DFT results

* bare Rh(111) surface, N atom (bonded to 2 H and C, and to Rh of the surface) of intact adsorbed tBuNH2, coverage 1.01 × 10¹⁴ cm⁻²: r2SCAN+rVV10 bond length N-H 1.02 Å, bond length N-C 1.50 Å, bond length N-Rh (to the surface) 2.14 Å, height above the adsorbate-free surface's top heavy atom 2.3 Å
* hydroxylated α-Al2O3(0001), with 15.3 bridging OH per nm², N atom (in a molecule with no bond to the surface; bonded to H, C and Si; accepting an H bond from O) of intact adsorbed SiH2(NHtBu)2, coverage 0.73 per nm²: r2SCAN+rVV10 bond length N-H 1.02 Å, bond length N-C 1.49 Å, bond length N-Si 1.74 Å, hydrogen-bond length from H to its acceptor (accepted from O) 2.16 Å, height above the adsorbate-free surface's top heavy atom 3.0 Å
* β-Si3N4 (0001) surface without adsorbates, surface N atom (bonded to H and 2 Si; 0.3 Å below the adsorbate-free surface's top heavy atom) beside reacted SiMe2(NMe2)2 (split into C6H17N2Si (on N and Si) and H (on N)), coverage 0.67 × 10¹⁴ cm⁻²: r2SCAN+rVV10 (remark: the surface is metastable, as it has a lower form; other products may be lower) bond length N-H 1.01 Å, shortest bond length N-Si 1.68 Å, longest bond length N-Si 1.73 Å